{"formula": "TiRu5Al4", "sg": "P4/mmm, no. 123", "case": "neutral vacant Ru site (Va(Ru)) (site 1 of 3), supercell of 40 atoms", "xc": "r2SCAN meta-GGA", "remark": "doubtful", "density of states within about 0.4 eV of the Fermi level [states/eV per atom]": 0.589}
{"formula": "CoPt3", "sg": "Pm-3m, no. 221", "case": "Mn replacing Co (Mn(Co)), 1 of 8 replaced", "xc": "DFT (PBEsol)", "density of states within about 0.4 eV of the Fermi level [states/eV per atom]": 1.279, "spin polarisation near the Fermi level [%]": -41.21, "net spin moment of the cell [μB]": 23.3, "largest spin moment on one atom [μB]": 3.662}
{"formula": "CdSnPAs", "sg": "P1, no. 1", "xc": "r2SCAN meta-GGA", "lattice constant a [Å]": 6.035, "lattice constant b [Å]": 6.043, "lattice constant c [Å]": 7.261}
{"formula": "NbMo3Se6Te2", "sg": "P3m1, no. 156", "xc": "HSE06 hybrid DFT", "density of states within about 0.4 eV of the Fermi level [states/eV per atom]": 0.212}